Calculated properties

hybrid DFT (HSE06) run on 4H-SiC [P63mc], vacancy of C, on the quasi-cubic site of C, net spin 0 μB at charge 0 and 1 μB at charge -1 (remark: one charge is never the lowest (negative U); such values missed their lab check) finished: relaxation energy (charge 0, from the geometry of charge -1) = 0.69 eV, Huang Rhys factor (charge 0, from the geometry of charge -1) = 18, effective phonon energy (charge 0, along the 0/-1 configuration coordinate) = 34 meV, relaxation energy (charge -1, from the geometry of charge 0) = 0.53 eV, Huang Rhys factor (charge -1, from the geometry of charge 0) = 17, effective phonon energy (charge -1, along the 0/-1 configuration coordinate) = 28 meV
one-shot HSE06 on r2SCAN+rVV10 orbitals and geometries run on freestanding (111)-oriented Hf0.5Zr0.5O2 thin film 2 cation layers thick, cut from the ferroelectric orthorhombic Pca2_1 phase, polar axis along c, alternating Hf and Zr planes, 4 H2O adsorbed on each surface and 1 H⁺ transferred from the positive to the negative surface per 45 Å² cell (remark: not checked against measurements; some molecules are loosely bound and turn easily; sensitive to the arrangement of H; the k-mesh can miss a band edge) finished: ionisation energy (polarization's positive face) = 7.00 eV, ionisation energy (polarization's negative face) = 5.98 eV
hybrid DFT (HSE06) run on zircon-type HfSiO4, hafnium-site vacancy (VHf), ground-state structure at each charge state q (remark: not checked against measurements) finished: change in formation energy at a hydrostatic volume change of -1.5% (charge -2, Fermi level at the valence band top) = 138 meV, change in formation energy at a hydrostatic volume change of +1.5% (charge -2, Fermi level at the valence band top) = -197 meV, change in formation energy at -2% biaxial strain in the (001) plane (charge -2, Fermi level at the valence band top) = 11 meV, change in formation energy at +2% biaxial strain in the (001) plane (charge -2, Fermi level at the valence band top) = -373 meV, change in formation energy at -1% strain under uniaxial stress along [100] in the most favourable orientation (charge -2, Fermi level at the valence band top) = -37 meV, change in formation energy at +1% strain under uniaxial stress along [100] in the most favourable orientation (charge -2, Fermi level at the valence band top) = -127 meV
PBEsol on rescaled r2SCAN geometries run on tantalum phosphide (TaP) [I41md, #109], free-standing wire, 0.78 nm across and running along [100],, 10-atom Ta5P5 repeat unit (remark: this method missed its lab check on elements' work functions) finished: work function = 4.28 eV